DFT results

crystal; space group; case; functional; remark; result
orthorhombic BaTeS₃; Pnma; -; HSE06; -; "strong-absorption edge at α = 10 × 10⁴ cm⁻¹ 3.056 eV; spectral reflectance at 589 nm 25.81 %; real part of the complex refractive index at 589 nm 3.065; extinction coefficient at 589 nm 0.000; real part of the complex refractive index at 193 nm 2.166; extinction coefficient at 193 nm 1.506"
B2 RuAl; Pm-3m; Pd substituting for Al, 1 in 16; PBEsol; -; DOS within ~0.4 eV of EF 0.798 states/eV per atom
Ca2Cu3Ga; P63/mmc; (10-10) surface, 13.8 Å film; r²SCAN+D3(BJ); doubtful: it includes the strain energy of another functional's geometry; surface energy per unit area 1.0 J m-2
Hf3Pt; Pm-3n; -; vdW-DF-cx; -; DOS within ~0.4 eV of EF 1.051 states/eV per atom